According to r2SCAN meta-GGA, InNbTi₂(001) (Cmcm) (9.4 Å film) has a work function of 4.4 eV.